DFT results

Task: estimate the MACE-MPA-0 (machine-learned potential) result for tetragonal ordered Hf0.5Ti0.5NiGe2 (P4mm, no. 99).
Answer: single-crystal elastic constant C44 84.41 GPa, Poisson's ratio (Voigt–Reuss–Hill average) 0.274, polycrystalline longitudinal sound velocity 4.982 km/s, transverse acoustic velocity v_T in polycrystalline form 2.782 km/s and elastic Debye temperature θ_D 369.6 K

Task: estimate the SevenNet-l3i5 (machine-learned potential) result for MgInSnBi (P4mm).
Answer: single-crystal elastic constant C44 4.62 GPa, Poisson's ratio (Voigt–Reuss–Hill average) 0.455, polycrystalline longitudinal sound velocity 2.599 km/s, transverse acoustic velocity v_T in polycrystalline form 0.749 km/s and elastic Debye temperature θ_D 84.35 K

Q: What does SevenNet-0 (machine-learned potential) give for tetragonal strontium tungsten oxide SrWO4 (I41/amd, no. 141)?
A: The single-crystal elastic constant C44 is 18.66 GPa, the Poisson's ratio (Voigt–Reuss–Hill average) is 0.347, the polycrystalline longitudinal sound velocity is 4.047 km/s, the transverse acoustic velocity v_T in polycrystalline form is 1.958 km/s and the elastic Debye temperature θ_D is 251.1 K.

Q: What does PET-OMat-S (machine-learned potential) give for hexagonal Ba-Au-Ni compound BaAu3Ni2 (P6/mmm, no. 191)?
A: The single-crystal elastic constant C44 is 48.02 GPa, the Poisson's ratio (Voigt–Reuss–Hill average) is 0.331, the polycrystalline longitudinal sound velocity is 3.431 km/s, the transverse acoustic velocity v_T in polycrystalline form is 1.724 km/s and the elastic Debye temperature θ_D is 213.3 K.

Task: estimate the MACE-MPA-0 (machine-learned potential) result for TiWRu3Co3 (P-4m2).
Answer: single-crystal elastic constant C44 141.0 GPa, Poisson's ratio (Voigt–Reuss–Hill average) 0.308, polycrystalline longitudinal sound velocity 5.948 km/s, transverse acoustic velocity v_T in polycrystalline form 3.134 km/s and elastic Debye temperature θ_D 442.3 K

Task: estimate the PET-OMat-S (machine-learned potential) result for tetragonal Ce-Ir-Al-Ga compound CeIrAl4Ga2 (P4/mmm, no. 123).
Answer: single-crystal elastic constant C44 60.11 GPa, Poisson's ratio (Voigt–Reuss–Hill average) 0.252, polycrystalline longitudinal sound velocity 4.979 km/s, transverse acoustic velocity v_T in polycrystalline form 2.866 km/s and elastic Debye temperature θ_D 356.7 K

Task: estimate the MACE-MPA-0 (machine-learned potential) result for rhombohedral Sc-Ir-Co-Ni compound Sc4IrCoNi2 (R-3m, no. 166).
Answer: single-crystal elastic constant C44 53.91 GPa, Poisson's ratio (Voigt–Reuss–Hill average) 0.322, polycrystalline longitudinal sound velocity 5.242 km/s, transverse acoustic velocity v_T in polycrystalline form 2.684 km/s and elastic Debye temperature θ_D 355.0 K

Task: estimate the MACE-MPA-0 (machine-learned potential) result for tetragonal Ir-Sn compound Ir5Sn2 (P4/mmm, no. 123).
Answer: single-crystal elastic constant C44 74.39 GPa, Poisson's ratio (Voigt–Reuss–Hill average) 0.352, polycrystalline longitudinal sound velocity 4.056 km/s, transverse acoustic velocity v_T in polycrystalline form 1.939 km/s and elastic Debye temperature θ_D 250.5 K

Task: estimate the PET-OMat-S (machine-learned potential) result for HgCuSSe (P3m1).
Answer: single-crystal elastic constant C44 10.08 GPa, Poisson's ratio (Voigt–Reuss–Hill average) 0.395, polycrystalline longitudinal sound velocity 3.335 km/s, transverse acoustic velocity v_T in polycrystalline form 1.391 km/s and elastic Debye temperature θ_D 163.3 K

Q: What does SevenNet-l3i5 (machine-learned potential) give for hexagonal scandium tin phosphide Sc3SnP2 (P63/mmc, no. 194)?
A: The single-crystal elastic constant C44 is 43.49 GPa, the Poisson's ratio (Voigt–Reuss–Hill average) is 0.336, the polycrystalline longitudinal sound velocity is 5.323 km/s, the transverse acoustic velocity v_T in polycrystalline form is 2.646 km/s and the elastic Debye temperature θ_D is 321.8 K.

Q: What does PET-OMAD-S (machine-learned potential) give for In5Al2As3Sb4 (R3m)?
A: The single-crystal elastic constant C44 is 18.79 GPa, the Poisson's ratio (Voigt–Reuss–Hill average) is 0.299, the Vickers hardness H_V from an empirical formula is 3.317 GPa, the polycrystalline longitudinal sound velocity is 3.818 km/s, the transverse acoustic velocity v_T in polycrystalline form is 2.043 km/s and the elastic Debye temperature θ_D is 218.2 K.

Q: What does PBEsol+D3(BJ) give for tetragonal cesium copper bromide CsCuBr2 (P4/nmm, no. 129)?
A: The single-crystal elastic constant C44 is -1.43 GPa.

Task: estimate the PET-OMat-S (machine-learned potential) result for NiCo4Ga3 (P4/mmm).
Answer: single-crystal elastic constant C44 109.9 GPa and Poisson's ratio (Voigt–Reuss–Hill average) 0.342

Q: What does MACE-MPA-0 (machine-learned potential) give for tetragonal Mn-Fe-Pd compound Mn3FePd2 (P4/mmm, no. 123)?
A: The single-crystal elastic constant C44 is 92.39 GPa, the Poisson's ratio (Voigt–Reuss–Hill average) is 0.305, the polycrystalline longitudinal sound velocity is 5.062 km/s, the transverse acoustic velocity v_T in polycrystalline form is 2.683 km/s and the elastic Debye temperature θ_D is 370.4 K.

Task: estimate the MACE-MPA-0 (machine-learned potential) result for tetragonal Ti-Pd-Co compound TiPd2Co (P4/mmm, no. 123).
Answer: single-crystal elastic constant C44 113.0 GPa, Poisson's ratio (Voigt–Reuss–Hill average) 0.283, polycrystalline longitudinal sound velocity 5.732 km/s, transverse acoustic velocity v_T in polycrystalline form 3.152 km/s and elastic Debye temperature θ_D 433.7 K

Task: estimate the MACE-MPA-0 (machine-learned potential) result for tetragonal Hf-Fe-Rh compound Hf3FeRh2 (P4/mmm, no. 123).
Answer: single-crystal elastic constant C44 53.06 GPa, Poisson's ratio (Voigt–Reuss–Hill average) 0.366, polycrystalline longitudinal sound velocity 4.090 km/s, transverse acoustic velocity v_T in polycrystalline form 1.882 km/s and elastic Debye temperature θ_D 246.7 K

Q: What does PET-OMat-S+D3(BJ) (machine-learned potential) give for trigonal zirconium platinum nickel germanide Zr3Pt2NiGe3 (P3m1, no. 156)?
A: The single-crystal elastic constant C44 is 63.81 GPa, the Poisson's ratio (Voigt–Reuss–Hill average) is 0.305, the polycrystalline longitudinal sound velocity is 4.979 km/s, the transverse acoustic velocity v_T in polycrystalline form is 2.638 km/s and the elastic Debye temperature θ_D is 332.5 K.

Task: estimate the EAM (force field) result for trigonal Fe-Pt compound Fe2Pt7 (P-31m, no. 162).
Answer: single-crystal elastic constant C44 63.49 GPa, Poisson's ratio (Voigt–Reuss–Hill average) 0.377, polycrystalline longitudinal sound velocity 4.321 km/s, transverse acoustic velocity v_T in polycrystalline form 1.919 km/s and elastic Debye temperature θ_D 267.4 K

Task: estimate the PET-MAD-S 1.6 (machine-learned potential) result for rhombohedral SrGeH6 (R-3m, no. 166).
Answer: single-crystal elastic constant C44 9.61 GPa, Poisson's ratio (Voigt–Reuss–Hill average) 0.279, polycrystalline longitudinal sound velocity 4.447 km/s, transverse acoustic velocity v_T in polycrystalline form 2.462 km/s and elastic Debye temperature θ_D 372.9 K

Task: estimate the PET-OMAD-S (machine-learned potential) result for Pb2MgSSe2 (I4mm).
Answer: single-crystal elastic constant C44 5.01 GPa and Poisson's ratio (Voigt–Reuss–Hill average) 0.338

Task: estimate the PET-OMAD-S (machine-learned potential) result for hexagonal InSH (P-6m2, no. 187) (same cell size and shape as ScSH).
Answer: single-crystal elastic constant C44 28.76 GPa, Poisson's ratio (Voigt–Reuss–Hill average) 0.428, polycrystalline longitudinal sound velocity 5.788 km/s, transverse acoustic velocity v_T in polycrystalline form 2.055 km/s and elastic Debye temperature θ_D 303.5 K

Task: estimate the PET-OMAD-S (machine-learned potential) result for tetragonal Cs2AgSnBr5Cl (I4mm, no. 107).
Answer: single-crystal elastic constant C44 9.77 GPa, Poisson's ratio (Voigt–Reuss–Hill average) 0.321, polycrystalline longitudinal sound velocity 3.009 km/s, transverse acoustic velocity v_T in polycrystalline form 1.544 km/s and elastic Debye temperature θ_D 161.4 K

Task: estimate the MACE-MPA-0 (machine-learned potential) result for tetragonal Mg-Cu-Ga compound MgCu2Ga (I-4m2, no. 119).
Answer: single-crystal elastic constant C44 38.20 GPa and Poisson's ratio (Voigt–Reuss–Hill average) 0.366

Q: What does SevenNet-l3i5 (machine-learned potential) give for tetragonal Ba3Tb2O5Cl2 (I4/mmm, no. 139)?
A: The single-crystal elastic constant C44 is 19.90 GPa, the Poisson's ratio (Voigt–Reuss–Hill average) is 0.297, the polycrystalline longitudinal sound velocity is 4.184 km/s, the transverse acoustic velocity v_T in polycrystalline form is 2.249 km/s and the elastic Debye temperature θ_D is 270.4 K.